{"formula": "P4/nmm LiOH(001) on F-43m ZnSe(100)", "xc": "r2SCAN+rVV10", "work of separation W_sep [J/m^2]": 0.376, "minimum atom–atom distance between film and substrate [Å]": 2.16, "dipole potential step across the interface [eV]": -2.27}
{"formula": "P4/nmm BaHCl(001) on P4/nmm BaHBr(001), fit 2", "xc": "r2SCAN+rVV10 with HSE06 band edges", "valence band step from BaHBr to BaHCl [eV]": 0.303, "conduction band step from BaHBr to BaHCl [eV]": 0.657}
{"formula": "film of MgCl2(0001) [P-3m1] on ZnSiO3(110) [C2/c]", "xc": "r2SCAN+rVV10 with HSE06 band edges", "valence band step from ZnSiO3 to MgCl2 [eV]": -0.0262, "conduction band step from ZnSiO3 to MgCl2 [eV]": 1.43}
{"formula": "rutile SnO2", "sg": "P42/mnm", "xc": "G0W0 from r2SCAN (with r2SCAN's spin-orbit coupling added)", "calculated Eg^dir (G0W0+SOC) [eV]": 3.31, "calculated direct QP gap minus fundamental QP gap (G_0W_0, SOC included) [eV]": 0.00}
{"formula": "KCl(110) [Fm-3m] deposited on ZnSnSb2(110) [I-42d], lattice match 2", "xc": "r2SCAN+rVV10", "work of separation W_sep [J/m^2]": 0.453, "minimum atom–atom distance between film and substrate [Å]": 2.68, "dipole potential step across the interface [eV]": -1.67}
{"formula": "InAsSb (Sb content 6.25%)/In0.0625Al0.9375As0.5625Sb0.4375 heterojunction grown on GaSb(001)", "xc": "HSE06+SOC", "conduction band step from InAs0.9375Sb0.0625 to In0.0625Al0.9375As0.5625Sb0.4375 [eV]": 1.07, "valence band step from In0.0625Al0.9375As0.5625Sb0.4375 to InAs0.9375Sb0.0625 [eV]": 0.00673, "calculated Eg(InAs0.9375Sb0.0625) [eV]": 0.208, "calculated Eg(In0.0625Al0.9375As0.5625Sb0.4375) [eV]": 1.28}
{"formula": "Zr3P", "sg": "Cmcm, No. 63", "case": "(170) facet", "xc": "r2SCAN", "surface energy [J/m^2]": 1.91}
{"formula": "Li2Se(110) [Fm-3m] deposited on AlInN2(100) [Pmc21] [wurtzite (11-20)]", "xc": "r2SCAN+rVV10", "work of separation W_sep [J/m^2]": 1.20, "minimum atom–atom distance between film and substrate [Å]": 1.93, "dipole potential step across the interface [eV]": -0.993}
{"formula": "film of SnF4(001) [I4/mmm] on WSe2(0001) [P63/mmc], lattice match 2", "xc": "r2SCAN+rVV10 with HSE06 band edges", "valence band step from WSe2 to SnF4 [eV]": -5.27, "conduction band step from WSe2 to SnF4 [eV]": -1.15}
{"formula": "TiN(100) [Fm-3m] deposited on Ar(100) [Fm-3m]", "xc": "r2SCAN+rVV10", "remark": "this method failed a lab check: work of separation", "work of separation W_sep [J/m^2]": 0.180}
{"formula": "BiMgCdInO6", "sg": "R3", "xc": "r2SCAN", "density [g/cm^3]": 7.33, "energy above the convex hull of competing phases [meV/atom]": 10, "E_coh [eV/atom]": 4.10}
{"formula": "P42/mnm ZnF2(100) on I-42d CuBSe2(101), fit 2", "xc": "r2SCAN+rVV10 with HSE06 band edges", "valence band step from CuBSe2 to ZnF2 [eV]": -4.32, "conduction band step from CuBSe2 to ZnF2 [eV]": -0.512}
{"formula": "Zr3AlN(010) [Cmcm] deposited on ZnS(110) [F-43m]", "xc": "r2SCAN+rVV10", "minimum atom–atom distance between film and substrate [Å]": 2.60, "dipole potential step across the interface [eV]": -0.483}
{"formula": "P63mc PbI2(0001) [4H polytype] on P63/mmc MoSe2(0001)", "xc": "r2SCAN+rVV10 with HSE06 band edges", "valence band step from MoSe2 to PbI2 [eV]": -1.10, "conduction band step from MoSe2 to PbI2 [eV]": -0.298}
{"formula": "YH2(111) [Fm-3m] deposited on BeO(11-20) [P63mc]", "xc": "r2SCAN+rVV10", "minimum atom–atom distance between film and substrate [Å]": 1.47, "dipole potential step across the interface [eV]": -0.197}
{"formula": "Cs3NaGe9", "sg": "P4, No. 75", "xc": "r2SCAN", "strain ε of the best symmetry-retaining coincidence lattice with Si(001) [%]": 1.8, "area of the smallest cell lattice-matched to silicon (001) to within 2% [Å²]": 59, "ε_misfit for the best simple lattice match to Si(001) without symmetry breaking [%]": 1.8, "ε_misfit on Si(001) (best simple lattice match) [%]": 1.8}
{"formula": "LiH(100) [Fm-3m] deposited on Si(100) [Fd-3m]", "xc": "r2SCAN+rVV10", "minimum atom–atom distance between film and substrate [Å]": 1.53, "dipole potential step across the interface [eV]": -1.72}
{"formula": "Pd7Se2(001) [P21/c] contact to SnO2(100) [P42/mnm]", "xc": "r2SCAN+rVV10 with HSE06 band edges", "remark": "this method failed a lab check: a barrier's change between two metals on one substrate", "n-type Schottky barrier height [eV]": -0.0549, "p-type Schottky barrier height [eV]": 2.91}
{"formula": "film of YAlO3(110) [Pnma] on CdCl2(0001) [R-3m]", "xc": "r2SCAN+rVV10 with HSE06 band edges", "valence band step from CdCl2 to YAlO3 [eV]": 1.47, "conduction band step from CdCl2 to YAlO3 [eV]": 3.96}
{"formula": "NbGa3(001) [I4/mmm] deposited on CaO(100) [Fm-3m]", "xc": "r2SCAN+rVV10", "remark": "this method failed a lab check: work of separation", "work of separation W_sep [J/m^2]": 0.696}
{"formula": "InGaAs2(110)–NiSi interface", "xc": "r2SCAN", "specific interface energy γi [J/m^2]": 1.08}
{"formula": "K2Te(110) [Fm-3m] deposited on Cu3NbSe4(110) [P-43m]", "xc": "r2SCAN+rVV10", "work of separation W_sep [J/m^2]": 1.00, "minimum atom–atom distance between film and substrate [Å]": 2.48, "dipole potential step across the interface [eV]": -0.785}
{"formula": "rocksalt ZrC", "sg": "Fm-3m, No. 225", "case": "partner: SrTiO3(001)", "xc": "r2SCAN", "work of adhesion to the (001) face of SrTiO3 calculated with the r²SCAN meta-GGA [J/m^2]": 1.03}
{"formula": "film of MgF2(100) [P42/mnm] on CuPN2(101) [I-42d]", "xc": "r2SCAN+rVV10 with HSE06 band edges", "valence band step from CuPN2 to MgF2 [eV]": -4.69, "conduction band step from CuPN2 to MgF2 [eV]": 1.65}
{"formula": "β-Al0.25In0.5Ga1.25O3/β-Al0.75In0.25GaO3 on β-Al0.25In0.25Ga1.5O3(010)", "xc": "a dielectric-dependent hybrid+SOC", "remark": "this method failed a lab check: barrier for holes", "valence band step from β-Al0.75In0.25GaO3 to β-Al0.25In0.5Ga1.25O3 [eV]": 0.125}
{"formula": "ScSe(100) [Fm-3m] deposited on Ir2P(100) [Fm-3m], lattice match 2", "xc": "r2SCAN+rVV10", "minimum atom–atom distance between film and substrate [Å]": 2.40, "junction contact potential [eV]": -2.12}
{"formula": "Ti3AlC(100) [Pm-3m] contact to NaBr(100) [Fm-3m]", "xc": "r2SCAN+rVV10 with HSE06 band edges", "remark": "this method failed a lab check: a barrier's change between two metals on one substrate", "n-type Schottky barrier height [eV]": 0.740, "p-type Schottky barrier height [eV]": 4.60}
{"formula": "Ti5Si3(0001) [P63/mcm] contact to BN(0001) [P63/mmc]", "xc": "r2SCAN+rVV10 with HSE06 band edges", "remark": "this method failed a lab check: a barrier's change between two metals on one substrate", "n-type Schottky barrier height [eV]": 1.27, "p-type Schottky barrier height [eV]": 4.25}
{"formula": "F-43m CdS(100) on Pa-3 RuSe2(100)", "xc": "r2SCAN+rVV10", "work of separation W_sep [J/m^2]": 1.00, "minimum atom–atom distance between film and substrate [Å]": 2.58, "dipole potential step across the interface [eV]": -0.476}
{"formula": "film of Ag(111) on ZrO2(001) (baddeleyite structure)", "xc": "r2SCAN+rVV10 with HSE06 band edges", "n-type Schottky barrier height [eV]": 1.13}
{"formula": "Pm-3m FeCo(110) on Fm-3m CdF2(110)", "xc": "r2SCAN+rVV10", "minimum atom–atom distance between film and substrate [Å]": 2.10, "dipole potential step across the interface [eV]": 1.12}
{"formula": "P6/mmm ZrB2(0001) on P21/c ZrO2(110), fit 2", "xc": "r2SCAN+rVV10", "minimum atom–atom distance between film and substrate [Å]": 2.14, "dipole potential step across the interface [eV]": 2.36}